{"formula": "Y₂Sc₄Si₆O₂₁", "sg": "P2₁/c, monoclinic", "xc": "r²SCAN", "cell volume per atom [Å3/atom]": 11.8}
{"formula": "columbite-type manganese metavanadate", "xc": "r²SCAN", "compression modulus [GPa]": 129}
{"formula": "TcNi", "sg": "Pmma, orthorhombic", "xc": "r²SCAN", "net spin moment [μ_B/atom]": 0.00}
{"formula": "Mn₂TiO₆", "sg": "C2/m, monoclinic", "xc": "r2SCAN+U, with HSE06's ε∞", "highest phonon frequency at Γ with the non-analytical term correction [cm⁻¹]": 817, "static birefringence": 2.67}
{"formula": "Mg₂ZnIn₂GaAs₃Se₃", "sg": "Pmm2, orthorhombic", "xc": "r²SCAN", "cell volume per atom [Å3/atom]": 25.9}
{"formula": "La₁₃Bi₁₁O₂₄Se₁₂ (201) surface", "sg": "Amm2, orthorhombic", "xc": "r²SCAN", "surface energy per unit area [J/m²]": 0.75}
{"formula": "lanthanum zirconate", "sg": "Fd3̄m, cubic", "case": "temperature: 300", "xc": "Boltzmann equation in PET-MAD, on a structure that the potential relaxed and DFT didn't", "direction-averaged lattice thermal conductivity at room temperature from the phonon BTE with a machine-learning interatomic potential [W/(m·K)]": 1.97, "κL along the highest-κL direction (BTE, MLIP, 300 K) [W/(m·K)]": 1.97, "smallest principal value of the MLIP-based BTE lattice thermal conductivity tensor at room temperature [W/(m·K)]": 1.97, "κL,max/κL,min at room temperature (MLIP, BTE)": 1.00, "average isotopically pure lattice thermal conductivity at room temperature (BTE, machine-learning potential) [W/(m·K)]": 1.97, "avg. phonon linewidth/frequency (300 K, BTE, ML potential) [%]": 5.16, "experiment": "thermal conductivity 1.56 W/(m K) (pyrochlore)"}
{"formula": "HgTi₂O₅ (100) surface", "sg": "P1̄, triclinic", "xc": "r²SCAN", "surface energy per unit area [J/m²]": 0.65}
{"formula": "V₂WO₈", "sg": "Pmmn, orthorhombic", "xc": "r2SCAN+U", "net spin moment [μ_B/atom]": 0.00}
{"formula": "AgAl₂Si₂As₅", "sg": "P2₁, monoclinic", "xc": "r²SCAN", "ρ [g/cm^3]": 4.39, "ΔE vs. competing phases [meV per atom]": 47, "E_coh per atom [eV per atom]": 3.64}
{"formula": "FeAlGe", "sg": "I4mm, tetragonal", "xc": "r²SCAN", "energy width of the hyperbolic regime [eV]": 0.20, "CIELAB chroma": 1, "L*": 77, "CIELAB a*": 0.00, "CIE 1976 colour parameter b*": -1, "minimum plasma energy over polarizations [eV]": 1.76}
{"formula": "Na₂CaAu₂", "sg": "P4₂/mnm, tetragonal", "xc": "r²SCAN", "ρ [g/cm^3]": 6.47, "ΔE vs. competing phases [meV per atom]": 46, "E_coh per atom [eV per atom]": 2.68, "density of states at the Fermi level [per eV per atom]": 0.28}
{"formula": "BiIn₂Te₄ (211) surface", "sg": "I4/m, tetragonal", "xc": "r2SCAN+rVV10", "surface energy per unit area [J/m²]": 0.38}
{"formula": "tungstenite (tungsten disulfide)", "sg": "P6₃/mmc, hexagonal", "xc": "optB86b-vdW", "ρ [g/cm^3]": 7.60, "ΔE vs. competing phases [meV per atom]": -894, "experiment": "density 7.5 g/cm³ (hexagonal, 298 K)"}
{"formula": "NaPd₃TlPb₄", "sg": "P6/mmm, hexagonal", "xc": "r²SCAN", "E_f [eV per atom]": -0.21}
{"formula": "rhombohedral lanthanum aluminate", "sg": "R3̄c, rhombohedral", "xc": "G0W0 from r2SCAN (with r2SCAN's spin-orbit coupling added)", "calculated direct QP gap (G₀W₀+SOC) [eV]": 6.12, "calculated minimum direct gap minus fundamental gap from G0W0 with spin-orbit coupling [eV]": 0.07}
{"formula": "Zn(NH₂)F", "sg": "Pna2₁, orthorhombic", "xc": "r²SCAN", "maximum electromechanical coupling coefficient k_t² [%]": 23.2, "maximum longitudinal piezoelectric strain coefficient [pC/N]": 24.5, "piezoelectric coefficient e33 along the direction of its maximum [C/m²]": 0.73, "maximum effective transverse piezoelectric coefficient e31,f [C/m²]": 0.55, "maximum longitudinal piezoelectric voltage coefficient [mV m/N]": 399.2, "maximum energy harvesting figure of merit e31,f²/ε [GPa]": 5.5}
{"formula": "Sr₃Y₂O₆", "sg": "P3̄m1, trigonal", "xc": "r2SCAN+rVV10", "ρ [g/cm^3]": 5.27, "E_coh per atom [eV per atom]": 6.30}
{"formula": "Tl₂PdAs₄Se₈ (012) surface", "sg": "P1̄, triclinic", "xc": "r2SCAN+rVV10", "surface energy per unit area [J/m²]": 0.21}
{"formula": "LiTi₄Ru₆SnSb₃", "sg": "R3m, rhombohedral", "xc": "r2SCAN+rVV10", "hole effective mass in the heaviest direction [m₀]": 3.55, "energy separation between the highest and second-highest valence bands at the VBM k-point [eV]": 0.00, "closest approach in energy of the top valence band to the next lower band around the VBM [eV]": 0.00, "energy separation between the VBM and the opposite-spin valence band edge [eV]": 0.00}
{"formula": "zinc-blende BePo", "sg": "F-43m", "case": "temperature: 300", "xc": "r²SCAN", "r2SCAN BTE lattice thermal conductivity along c at room temperature [W/(m·K)]": 49.21}
{"formula": "CoMn₂O₃", "sg": "P4₂/mmc, tetragonal", "xc": "r2SCAN+U", "shear modulus G [GPa]": 18, "Young's modulus E [GPa]": 52}
{"formula": "CaPr2YZn2", "sg": "P4mm", "xc": "r²SCAN", "cell volume per atom [Å3/atom]": 28.5}
{"formula": "BaPbZrPoO₆", "sg": "C2/c, monoclinic", "xc": "HSE06", "net spin moment [μ_B/atom]": 0.00}